Computed values

[a collision-limit estimate on ωB97M-V//PBE0-D3(BJ)] gas-phase reaction Zn(OiPr)2 → Zn(OiPr) + OiPr (remark: not checked against measurements): log10 of the upper-bound first-order rate constant (s⁻¹) in the high-pressure limit at 200 °C = -19.6, log10 of the upper-bound first-order rate constant (s⁻¹) in the high-pressure limit at 300 °C = -12.7, log10 of the upper-bound first-order rate constant (s⁻¹) in the high-pressure limit at 400 °C = -7.8
[a collision-limit estimate on r²SCAN-D4//PBE0-D3(BJ)] gas-phase reaction MoCl5(NCMe) → MoCl5 + MeCN, NCMe: acetonitrile (remark: not checked against measurements): log10 of the upper-bound first-order rate constant (s⁻¹) in the high-pressure limit at 200 °C = 10.8, log10 of the upper-bound first-order rate constant (s⁻¹) in the high-pressure limit at 300 °C = 12.0, log10 of the upper-bound first-order rate constant (s⁻¹) in the high-pressure limit at 400 °C = 12.9
[a collision-limit estimate on ωB97M-V//PBE0-D3(BJ)] gas-phase reaction Pd(PF3)2 → Pd(PF3) + PF3 (remark: not checked against measurements): log10 of the upper-bound first-order rate constant (s⁻¹) in the high-pressure limit at 200 °C = 5.1, log10 of the upper-bound first-order rate constant (s⁻¹) in the high-pressure limit at 300 °C = 7.3, log10 of the upper-bound first-order rate constant (s⁻¹) in the high-pressure limit at 400 °C = 8.8
[a collision-limit estimate on ωB97M-V//PBE0-D3(BJ)] the gas-phase reaction TeMe(nPr) → TeMe + nPr (remark: not checked against measurements; spin-orbit coupling is treated only roughly): log10 of the upper-bound first-order rate constant (s⁻¹) in the high-pressure limit at 200 °C = -4.2, log10 of the upper-bound first-order rate constant (s⁻¹) in the high-pressure limit at 300 °C = -0.2, log10 of the upper-bound first-order rate constant (s⁻¹) in the high-pressure limit at 400 °C = 2.6
[a collision-limit estimate on PBE0-D3(BJ)] the gas-phase reaction GaBr → Ga + Br (remark: not checked against measurements): log10 of the upper-bound first-order rate constant (s⁻¹) in the high-pressure limit at 200 °C = -29.7, log10 of the upper-bound first-order rate constant (s⁻¹) in the high-pressure limit at 300 °C = -22.0, log10 of the upper-bound first-order rate constant (s⁻¹) in the high-pressure limit at 400 °C = -16.5
[a collision-limit estimate on ωB97M-V//PBE0-D3(BJ)] gas-phase reaction Sn(SiH3)4 → Sn(SiH3)3 + SiH3 (remark: not checked against measurements): log10 of the upper-bound first-order rate constant (s⁻¹) in the high-pressure limit at 200 °C = -10.4, log10 of the upper-bound first-order rate constant (s⁻¹) in the high-pressure limit at 300 °C = -5.3, log10 of the upper-bound first-order rate constant (s⁻¹) in the high-pressure limit at 400 °C = -1.6
[a collision-limit estimate on ωB97M-V//PBE0-D3(BJ)] gas-phase reaction AlMe3(NMe3) → AlMe3 + NMe3 (remark: not checked against measurements): log10 of the upper-bound first-order rate constant (s⁻¹) in the high-pressure limit at 200 °C = 6.2, log10 of the upper-bound first-order rate constant (s⁻¹) in the high-pressure limit at 300 °C = 8.3, log10 of the upper-bound first-order rate constant (s⁻¹) in the high-pressure limit at 400 °C = 9.7
[a collision-limit estimate on r²SCAN-D4//PBE0-D3(BJ)] the gas-phase reaction SeBr → Se + Br (remark: not checked against measurements): log10 of the upper-bound first-order rate constant (s⁻¹) in the high-pressure limit at 200 °C = -11.7, log10 of the upper-bound first-order rate constant (s⁻¹) in the high-pressure limit at 300 °C = -7.1, log10 of the upper-bound first-order rate constant (s⁻¹) in the high-pressure limit at 400 °C = -3.8
[a collision-limit estimate on ωB97M(2)//PBE0-D3(BJ)] the gas-phase reaction Hf(MeCp)(NH2)3 → Hf(MeCp)(NH2)2 + NH2 (remark: not checked against measurements): log10 of the upper-bound first-order rate constant (s⁻¹) in the high-pressure limit at 200 °C = -28.4, log10 of the upper-bound first-order rate constant (s⁻¹) in the high-pressure limit at 300 °C = -20.3, log10 of the upper-bound first-order rate constant (s⁻¹) in the high-pressure limit at 400 °C = -14.6
[a collision-limit estimate on PBE0-D3(BJ)] gas-phase reaction SiMe3(NiPr2) → SiMe3 + NiPr2 (remark: not checked against measurements): log10 of the upper-bound first-order rate constant (s⁻¹) in the high-pressure limit at 200 °C = -19.6, log10 of the upper-bound first-order rate constant (s⁻¹) in the high-pressure limit at 300 °C = -12.7, log10 of the upper-bound first-order rate constant (s⁻¹) in the high-pressure limit at 400 °C = -7.8
[a collision-limit estimate on ωB97M(2)//PBE0-D3(BJ)] gas-phase reaction Ca(OH)2 → Ca(OH) + OH (remark: not checked against measurements): log10 of the upper-bound first-order rate constant (s⁻¹) in the high-pressure limit at 200 °C = -31.9, log10 of the upper-bound first-order rate constant (s⁻¹) in the high-pressure limit at 300 °C = -23.3, log10 of the upper-bound first-order rate constant (s⁻¹) in the high-pressure limit at 400 °C = -17.2
[a collision-limit estimate on ωB97M-V//PBE0-D3(BJ)] the gas-phase reaction SiH3(NiPr2) → SiH3 + NiPr2 (remark: not checked against measurements): log10 of the upper-bound first-order rate constant (s⁻¹) in the high-pressure limit at 200 °C = -22.0, log10 of the upper-bound first-order rate constant (s⁻¹) in the high-pressure limit at 300 °C = -14.9, log10 of the upper-bound first-order rate constant (s⁻¹) in the high-pressure limit at 400 °C = -9.9